DFT results

1. Ga-Zn-O in the amorphous phase (Ga:Zn at. ratio 5:1), O atom (neighbours Ga at 1.84 Å (which has 3 O), Ga at 1.87 Å (4 O), Ga at 1.94 Å (5 O); 2.93 Å from the defect) at an O vacancy holding one H (charge 0; as H on metal; the missing O was bonded to 2 Ga and 1 Zn; nearest metals Ga at 1.7 Å, Ga at 1.8 Å, Zn at 2.4 Å, Ga at 2.9 Å and Ga at 3.1 Å): LAK on r2SCAN geometries (remark: not checked against measurements; a learned potential made the glass; this form is never the stable one in HSE06) ¹⁷O isotropic hyperfine coupling constant -42.3 MHz, principal ¹⁷O HFCC (smallest in magnitude) -31.1 MHz, intermediate-magnitude principal value of the ¹⁷O hyperfine tensor -31.3 MHz, ¹⁷O hyperfine principal value (largest in magnitude) -64.5 MHz
2. InGaZnO4 in the amorphous state, O atom (neighbours Ga at 1.90 Å (which has 4 O), Ga at 1.91 Å (4 O), Zn at 2.06 Å (4 O); 2.42 Å from the defect) at interstitial H (charge 0; as H on metal; nearest metals Zn at 1.6 Å, In at 2.0 Å, Zn at 2.5 Å, Zn at 2.7 Å and Ga at 3.0 Å): LAK on r2SCAN geometries (remark: a learned potential made the glass; the structure isn't a minimum in HSE06; this form is never the stable one in HSE06) ¹⁷O isotropic hyperfine coupling constant -35.7 MHz, principal ¹⁷O HFCC (smallest in magnitude) -15.7 MHz, intermediate-magnitude principal value of the ¹⁷O hyperfine tensor -15.8 MHz, ¹⁷O hyperfine principal value (largest in magnitude) -75.5 MHz